First-principles data

* LiBa₄MnWTeO₁₂ [Cm, No. 8]: r²SCAN+U bulk modulus B0 108 GPa
* WNiRu [P4/nmm]: r²SCAN max. atomic moment 0.64 μ_B, saturation magnetisation μ_0M_s 0.00 T, absolute value of the spin polarization at EF 0.00 %, lowest energy among non-FM spin configurations, referenced to FM -6 meV per magnetic atom